Computed values

1. C16H20CoO10 (#2): r2SCAN+rVV10 shifted to the HSE06 gap direct-transition absorption onset at α = 1 × 10⁴ cm⁻¹ 5.08 eV, calculated absorption onset relative to the band gap 1.50 eV, direct-transition absorption onset at α = 10 × 10⁴ cm⁻¹ 5.12 eV, α_direct at λ = 589 nm 0.00 per μm, ideal solar conversion efficiency of a 0.5 micron thick PV cell without phonon-assisted absorption 0.0 %
2. CsAgS (#63): r2SCAN+rVV10 shifted to the HSE06 gap direct-transition absorption onset at α = 1 × 10⁴ cm⁻¹ 3.53 eV, calculated absorption onset relative to the band gap 0.58 eV, direct-transition absorption onset at α = 10 × 10⁴ cm⁻¹ 3.88 eV, α_direct at λ = 589 nm 0.00 per μm, ideal solar conversion efficiency of a 0.5 micron thick PV cell without phonon-assisted absorption 1.1 %
3. C16H12Br2F2S2 (#2): r2SCAN+rVV10 shifted to the HSE06 gap direct-transition absorption onset at α = 1 × 10⁴ cm⁻¹ 4.10 eV, calculated absorption onset relative to the band gap 0.13 eV, direct-transition absorption onset at α = 10 × 10⁴ cm⁻¹ 4.63 eV, α_direct at λ = 589 nm 0.00 per μm, ideal solar conversion efficiency of a 0.5 micron thick PV cell without phonon-assisted absorption 0.0 %
4. ordered TlIn0.5Ga0.5Cl3 (#148): r2SCAN+rVV10 shifted to the HSE06 gap direct-transition absorption onset at α = 1 × 10⁴ cm⁻¹ 3.37 eV, calculated absorption onset relative to the band gap 0.37 eV, direct-transition absorption onset at α = 10 × 10⁴ cm⁻¹ 3.39 eV, α_direct at λ = 589 nm 0.00 per μm, ideal solar conversion efficiency of a 0.5 micron thick PV cell without phonon-assisted absorption 1.6 %
5. C14H36Cd2Cl8N6 (#2): r2SCAN+rVV10 shifted to the HSE06 gap direct-transition absorption onset at α = 1 × 10⁴ cm⁻¹ 5.12 eV, calculated absorption onset relative to the band gap 0.14 eV, direct-transition absorption onset at α = 10 × 10⁴ cm⁻¹ 6.34 eV, α_direct at λ = 589 nm 0.00 per μm, ideal solar conversion efficiency of a 0.5 micron thick PV cell without phonon-assisted absorption 0.0 %
6. SrFe2F6 (C2/m): r2SCAN+U shifted to the HSE06 gap direct-transition absorption onset at α = 1 × 10⁴ cm⁻¹ 6.51 eV, calculated absorption onset relative to the band gap 3.09 eV, direct-transition absorption onset at α = 10 × 10⁴ cm⁻¹ 8.20 eV, α_direct at λ = 589 nm 0.00 per μm, ideal solar conversion efficiency of a 0.5 micron thick PV cell without phonon-assisted absorption 0.0 %
7. Li3NpO4 (I4/mmm): r2SCAN shifted to the HSE06 gap direct-transition absorption onset at α = 1 × 10⁴ cm⁻¹ 3.60 eV, calculated absorption onset relative to the band gap 0.54 eV, direct-transition absorption onset at α = 10 × 10⁴ cm⁻¹ 5.24 eV, α_direct at λ = 589 nm 0.00 per μm, ideal solar conversion efficiency of a 0.5 micron thick PV cell without phonon-assisted absorption 0.8 %
8. ReO3Cl (#14): r2SCAN+rVV10 shifted to the HSE06 gap direct-transition absorption onset at α = 1 × 10⁴ cm⁻¹ 5.16 eV, calculated absorption onset relative to the band gap 0.08 eV, direct-transition absorption onset at α = 10 × 10⁴ cm⁻¹ 5.26 eV, α_direct at λ = 589 nm 0.00 per μm, ideal solar conversion efficiency of a 0.5 micron thick PV cell without phonon-assisted absorption 0.0 %
9. Y(OH)2F (P21/m): r2SCAN shifted to the HSE06 gap direct-transition absorption onset at α = 1 × 10⁴ cm⁻¹ 6.55 eV, calculated absorption onset relative to the band gap 0.06 eV, direct-transition absorption onset at α = 10 × 10⁴ cm⁻¹ 8.54 eV, α_direct at λ = 589 nm 0.00 per μm, ideal solar conversion efficiency of a 0.5 micron thick PV cell without phonon-assisted absorption 0.0 %
10. K3TcO5 (#152): r2SCAN shifted to the HSE06 gap direct-transition absorption onset at α = 1 × 10⁴ cm⁻¹ 3.42 eV, calculated absorption onset relative to the band gap 0.04 eV, direct-transition absorption onset at α = 10 × 10⁴ cm⁻¹ 3.57 eV, α_direct at λ = 589 nm 0.00 per μm, ideal solar conversion efficiency of a 0.5 micron thick PV cell without phonon-assisted absorption 1.6 %
11. InWO4F (C2/m): r2SCAN shifted to the HSE06 gap direct-transition absorption onset at α = 1 × 10⁴ cm⁻¹ 6.27 eV, calculated absorption onset relative to the band gap 0.15 eV, direct-transition absorption onset at α = 10 × 10⁴ cm⁻¹ 6.36 eV, α_direct at λ = 589 nm 0.00 per μm, ideal solar conversion efficiency of a 0.5 micron thick PV cell without phonon-assisted absorption 0.0 %
12. ZnN4H8Te (P21): r2SCAN+rVV10 shifted to the HSE06 gap direct-transition absorption onset at α = 1 × 10⁴ cm⁻¹ 4.27 eV, calculated absorption onset relative to the band gap 0.20 eV, direct-transition absorption onset at α = 10 × 10⁴ cm⁻¹ 4.56 eV, α_direct at λ = 589 nm 0.00 per μm, ideal solar conversion efficiency of a 0.5 micron thick PV cell without phonon-assisted absorption 0.0 %
13. CaVSbO6 (#163): r2SCAN shifted to the HSE06 gap direct-transition absorption onset at α = 1 × 10⁴ cm⁻¹ 3.37 eV, calculated absorption onset relative to the band gap 0.20 eV, direct-transition absorption onset at α = 10 × 10⁴ cm⁻¹ 3.56 eV, α_direct at λ = 589 nm 0.00 per μm, ideal solar conversion efficiency of a 0.5 micron thick PV cell without phonon-assisted absorption 1.8 %
14. α-lithium amidoborane: r2SCAN+rVV10 shifted to the HSE06 gap direct-transition absorption onset at α = 1 × 10⁴ cm⁻¹ 6.56 eV, calculated absorption onset relative to the band gap 0.90 eV, direct-transition absorption onset at α = 10 × 10⁴ cm⁻¹ 7.22 eV, α_direct at λ = 589 nm 0.00 per μm, ideal solar conversion efficiency of a 0.5 micron thick PV cell without phonon-assisted absorption 0.0 %
15. Cs2Cu3NiF10 (#2): r2SCAN+U shifted to the HSE06 gap direct-transition absorption onset at α = 1 × 10⁴ cm⁻¹ 4.38 eV, calculated absorption onset relative to the band gap 0.12 eV, direct-transition absorption onset at α = 10 × 10⁴ cm⁻¹ 4.57 eV, α_direct at λ = 589 nm 0.00 per μm, ideal solar conversion efficiency of a 0.5 micron thick PV cell without phonon-assisted absorption 0.0 %
16. CdZn2(PO4)2 (#2): r2SCAN shifted to the HSE06 gap direct-transition absorption onset at α = 1 × 10⁴ cm⁻¹ 5.72 eV, calculated absorption onset relative to the band gap 0.97 eV, direct-transition absorption onset at α = 10 × 10⁴ cm⁻¹ 6.71 eV, α_direct at λ = 589 nm 0.00 per μm, ideal solar conversion efficiency of a 0.5 micron thick PV cell without phonon-assisted absorption 0.0 %
17. BaZr(PO4)2 (#147): r2SCAN shifted to the HSE06 gap direct-transition absorption onset at α = 1 × 10⁴ cm⁻¹ 6.28 eV, calculated absorption onset relative to the band gap 0.03 eV, direct-transition absorption onset at α = 10 × 10⁴ cm⁻¹ 6.37 eV, α_direct at λ = 589 nm 0.00 per μm, ideal solar conversion efficiency of a 0.5 micron thick PV cell without phonon-assisted absorption 0.0 %
18. ordered Mg0.5Zn0.5MnO3 (#146): r2SCAN+U shifted to the HSE06 gap direct-transition absorption onset at α = 1 × 10⁴ cm⁻¹ 3.62 eV, calculated absorption onset relative to the band gap 0.05 eV, direct-transition absorption onset at α = 10 × 10⁴ cm⁻¹ 3.79 eV, α_direct at λ = 589 nm 0.00 per μm, ideal solar conversion efficiency of a 0.5 micron thick PV cell without phonon-assisted absorption 0.8 %
19. CaCoSi4O10 (#68): r2SCAN+U shifted to the HSE06 gap direct-transition absorption onset at α = 1 × 10⁴ cm⁻¹ 5.86 eV, calculated absorption onset relative to the band gap 1.23 eV, direct-transition absorption onset at α = 10 × 10⁴ cm⁻¹ 7.27 eV, α_direct at λ = 589 nm 0.00 per μm, ideal solar conversion efficiency of a 0.5 micron thick PV cell without phonon-assisted absorption 0.0 %
20. tavorite-type Fe(SO4)(OH) (C2/c): r2SCAN+U shifted to the HSE06 gap direct-transition absorption onset at α = 1 × 10⁴ cm⁻¹ 3.91 eV, calculated absorption onset relative to the band gap 0.11 eV, direct-transition absorption onset at α = 10 × 10⁴ cm⁻¹ 4.05 eV, α_direct at λ = 589 nm 0.00 per μm, ideal solar conversion efficiency of a 0.5 micron thick PV cell without phonon-assisted absorption 0.1 %
21. Ca3SeS2 (#71): r2SCAN shifted to the HSE06 gap direct-transition absorption onset at α = 1 × 10⁴ cm⁻¹ 4.04 eV, calculated absorption onset relative to the band gap 0.86 eV, direct-transition absorption onset at α = 10 × 10⁴ cm⁻¹ 4.21 eV, α_direct at λ = 589 nm 0.00 per μm, ideal solar conversion efficiency of a 0.5 micron thick PV cell without phonon-assisted absorption 0.2 %
22. germanium monoxide (#57): r2SCAN+rVV10 shifted to the HSE06 gap direct-transition absorption onset at α = 1 × 10⁴ cm⁻¹ 3.64 eV, calculated absorption onset relative to the band gap 0.55 eV, direct-transition absorption onset at α = 10 × 10⁴ cm⁻¹ 4.05 eV, α_direct at λ = 589 nm 0.00 per μm, ideal solar conversion efficiency of a 0.5 micron thick PV cell without phonon-assisted absorption 0.6 %
23. TbMoO4Br (P-1): r2SCAN shifted to the HSE06 gap (remark: 4f levels left out) direct-transition absorption onset at α = 1 × 10⁴ cm⁻¹ 3.92 eV, calculated absorption onset relative to the band gap 1.10 eV, direct-transition absorption onset at α = 10 × 10⁴ cm⁻¹ 4.40 eV, α_direct at λ = 589 nm 0.00 per μm, ideal solar conversion efficiency of a 0.5 micron thick PV cell without phonon-assisted absorption 0.6 %
24. Li2MgZrO4 (I-4m2): r2SCAN shifted to the HSE06 gap direct-transition absorption onset at α = 1 × 10⁴ cm⁻¹ 6.03 eV, calculated absorption onset relative to the band gap 1.32 eV, direct-transition absorption onset at α = 10 × 10⁴ cm⁻¹ 6.51 eV, α_direct at λ = 589 nm 0.00 per μm, ideal solar conversion efficiency of a 0.5 micron thick PV cell without phonon-assisted absorption 0.0 %
25. C11H9NO4 (P-1): r2SCAN+rVV10 shifted to the HSE06 gap direct-transition absorption onset at α = 1 × 10⁴ cm⁻¹ 3.09 eV, calculated absorption onset relative to the band gap 0.09 eV, direct-transition absorption onset at α = 10 × 10⁴ cm⁻¹ 3.29 eV, α_direct at λ = 589 nm 0.00 per μm, ideal solar conversion efficiency of a 0.5 micron thick PV cell without phonon-assisted absorption 3.7 %
26. Li5PS4Cl2 (#38): r2SCAN shifted to the HSE06 gap direct-transition absorption onset at α = 1 × 10⁴ cm⁻¹ 4.46 eV, calculated absorption onset relative to the band gap 0.59 eV, direct-transition absorption onset at α = 10 × 10⁴ cm⁻¹ 5.21 eV, α_direct at λ = 589 nm 0.00 per μm, ideal solar conversion efficiency of a 0.5 micron thick PV cell without phonon-assisted absorption 0.0 %
27. FrTl5F6 (#12): r2SCAN shifted to the HSE06 gap direct-transition absorption onset at α = 1 × 10⁴ cm⁻¹ 4.22 eV, calculated absorption onset relative to the band gap 0.21 eV, direct-transition absorption onset at α = 10 × 10⁴ cm⁻¹ 4.32 eV, α_direct at λ = 589 nm 0.00 per μm, ideal solar conversion efficiency of a 0.5 micron thick PV cell without phonon-assisted absorption 0.0 %
28. Fr4HfTe4 (#121): r2SCAN+rVV10 shifted to the HSE06 gap direct-transition absorption onset at α = 1 × 10⁴ cm⁻¹ 3.04 eV, calculated absorption onset relative to the band gap 0.03 eV, direct-transition absorption onset at α = 10 × 10⁴ cm⁻¹ 3.37 eV, α_direct at λ = 589 nm 0.00 per μm, ideal solar conversion efficiency of a 0.5 micron thick PV cell without phonon-assisted absorption 4.0 %
29. thallium cadmium triiodide (#62): r2SCAN+rVV10 shifted to the HSE06 gap direct-transition absorption onset at α = 1 × 10⁴ cm⁻¹ 3.20 eV, calculated absorption onset relative to the band gap 0.37 eV, direct-transition absorption onset at α = 10 × 10⁴ cm⁻¹ 3.60 eV, α_direct at λ = 589 nm 0.00 per μm, ideal solar conversion efficiency of a 0.5 micron thick PV cell without phonon-assisted absorption 3.2 %
30. C6H12O4S (P21): r2SCAN+rVV10 shifted to the HSE06 gap direct-transition absorption onset at α = 1 × 10⁴ cm⁻¹ 6.00 eV, calculated absorption onset relative to the band gap 0.69 eV, direct-transition absorption onset at α = 10 × 10⁴ cm⁻¹ 7.21 eV, α_direct at λ = 589 nm 0.00 per μm, ideal solar conversion efficiency of a 0.5 micron thick PV cell without phonon-assisted absorption 0.0 %
31. C32H30Ag2N4O8 (P-1): r2SCAN+rVV10 shifted to the HSE06 gap direct-transition absorption onset at α = 1 × 10⁴ cm⁻¹ 3.25 eV, calculated absorption onset relative to the band gap 0.49 eV, direct-transition absorption onset at α = 10 × 10⁴ cm⁻¹ 4.26 eV, α_direct at λ = 589 nm 0.00 per μm, ideal solar conversion efficiency of a 0.5 micron thick PV cell without phonon-assisted absorption 3.4 %
32. K3WO(SH)S3 (#31): r2SCAN+rVV10 shifted to the HSE06 gap direct-transition absorption onset at α = 1 × 10⁴ cm⁻¹ 3.44 eV, calculated absorption onset relative to the band gap 0.16 eV, direct-transition absorption onset at α = 10 × 10⁴ cm⁻¹ 3.65 eV, α_direct at λ = 589 nm 0.00 per μm, ideal solar conversion efficiency of a 0.5 micron thick PV cell without phonon-assisted absorption 1.7 %